r²SCAN gives LaEuZr2N4 [R-3m] a K_0 of 182 GPa.
r²SCAN predicts that YFe4N4 [I4/m] has a maximum magnetic moment on an individual atom of 2.96 Bohr magnetons, a magnetic polarization J of 0.00 T, a magnitude of the spin polarization at the Fermi level of 0.0 % and a magnetic energy difference ΔE = E_other − E_FM (lowest-energy other order) of -212 meV per magnetic atom.